Simulation summary

Formula	Space group	System	Functional	Remark	Result
NiSrF4	Cmc21	(010) slab, 14.3 Å thick film	DFT-LDA	not the ground state	magnetic moment per atom 0.33 μB per atom
ZrS2Br2	P-1	-	r²SCAN+D3(BJ)	-	V/N 26.4 Å³/atom